Compound & Symmetry & System & Method & Result \\
\hline
TiTa2Si6 & C222 & - & PET-MAD-S 1.6 (machine-learned potential) & bulk modulus 155 GPa \\
AgInSnS4 & I-4 & - & LDA & harmonic mean of the directional hole effective masses 0.314 m₀; Hill-averaged shear modulus G$_{H}$ 19.05 GPa; Hill-averaged Young's modulus 48.78 GPa; elastic stiffness c11 50.82 GPa; elastic stiffness c12 28.30 GPa \\
Sc$_{2}$IrCu & Immm & - & r²SCAN-L & computed energy gap 0.00 eV \\
Ba$_{2}$P & I4$_{1}$/amd & - & HSE & computed energy gap 0.00 eV \\
CaZnP & C2/m & +3% uniaxial strain along [010], other dimensions held & HSE & computed direct band gap 1.266 eV; strain energy E$_{s}$ 6.082 meV/atom; applied uniaxial stress (σ > 0 for tension) 2.916 GPa \\
Sc$_{3}$Li$_{2}$Zn & P4/mmm & - & r²SCAN & D(E) averaged from about 0.2 eV below to about 0.2 eV above E$_{F}$ 1.101 states/eV per atom; Hill-averaged shear modulus G$_{H}$ 23.80 GPa; Hill-averaged Young's modulus 60.82 GPa; elastic stiffness c11 69.63 GPa; elastic stiffness c12 41.56 GPa; elastic stiffness c13 34.37 GPa \\
BaAg2TiF8 & P2/m & +1.5% biaxial strain in the (100) plane & B3PW91 & computed direct band gap 4.095 eV \\
InAl$_{3}$N$_{2}$As$_{2}$ & P3m1 & +3.6% [1$\bar{1}$00]/[11$\bar{2}$0] shear strain & HSE & D(E) averaged from about 0.2 eV below to about 0.2 eV above E$_{F}$ 0.034 states/eV per atom; strain energy E$_{s}$ 2.715 meV/atom; shearing stress (τ) 1.373 GPa \\